First-principles data

According to r2SCAN+D3(BJ), Al2TeSe (P3m1) has a compression modulus of 27 GPa.
According to MACE-MPA-0 (machine-learned potential), TaNbInC (P-3m1) has a compression modulus of 168 GPa.
According to EAM (force field), Ta5W4Mo (P4/mmm) has a compression modulus of 237 GPa.
At the PET-OMat-S (machine-learned potential) level, CrCo2 (Cmcm) shows a compression modulus of 215 GPa.
At the DFT (PBEsol) level, Cs2NiBrCl5 (I4mm) shows a compression modulus of 12 GPa.
According to PET-OMAD-S (machine-learned potential), Sc8TiP6 (R-3) (at 1.5 GPa) has a compression modulus of 77 GPa.
At the hybrid DFT (HSE06) level, Mg2La2Sb2N (I4/mmm) shows a compression modulus of 64 GPa.
According to MACE-MPA-0 (machine-learned potential), Ir3WO8 (Immm) has a compression modulus of 258 GPa.
At the rVV10 level, Cu2RhBr6 (R-3) (on the lattice of Cu2RhCl6) shows a compression modulus of 62 GPa.
According to GFN1-xTB (tight binding), Ir7Ga (Fm-3m) has a compression modulus of 193 GPa.
At the PET-OMat-S (machine-learned potential) level, TiZr2CrN4 (R3m) shows a compression modulus of 230 GPa.
At the PET-MAD-S 1.6 (machine-learned potential) level, Ag3ZrF7 (R3m) shows a compression modulus of 59 GPa.
According to hybrid DFT (HSE06), BaTlO6I (P312) has a compression modulus of 80 GPa.
According to MACE-MPA-0 (machine-learned potential), Sn5GeSe6 (C2/m) has a compression modulus of 48 GPa.
According to MACE-MPA-0 (machine-learned potential), Mn2Fe5In (I4/mmm) (on the lattice of Mn2Fe5Al) has a compression modulus of 205 GPa.
At the DFT (r2SCAN) level, SrGa2 (P6/mmm) shows a compression modulus of 49 GPa.
According to DFT (PBEsol), BaBiS3 (Pm-3m) has a compression modulus of 52 GPa.
According to DFT (PBEsol), ScCoCuSn (F-43m) has a compression modulus of 137 GPa.
According to MACE-MPA-0 (machine-learned potential), CsHBr2 (I4/mcm) (on the lattice of TlHBr2) has a compression modulus of 23 GPa.
According to PET-OMat-S (machine-learned potential), rhombohedral Lu6MoO12 has a compression modulus of 153 GPa.
At the PET-MAD-S 1.6 (machine-learned potential) level, Fr3CuAg2Bi2 (C2/m) shows a compression modulus of 18 GPa.
According to PET-MAD-S 1.6 (machine-learned potential), In6AlAsP2Sb4 (Cm) has a compression modulus of 51 GPa.
At the SevenNet-0+D3(BJ) (machine-learned potential) level, SrCaAg2O4 (C2/c) shows a compression modulus of 87 GPa.
At the PET-OMat-S (machine-learned potential) level, ReIr8 (I4/mmm) shows a compression modulus of 333 GPa.